r2SCAN run on Li2SrAuSb (space group I4mm) finished: average volume per atom = 24.1 Å3/atom
r2SCAN run on RbPaS3 (space group Pm-3m) finished: average volume per atom = 29.1 Å3/atom
r2SCAN run on Na5BiO4 (space group P-1) finished: volumetric mass density = 4.18 g/cc, energy above the convex hull of competing phases = 106 meV/atom, E_coh = 3.30 eV/atom
r²SCAN+rVV10 run on RbVHSe (space group P4/mmm) finished: E(lowest non-FM order) − E(FM) = -438 meV per magnetic atom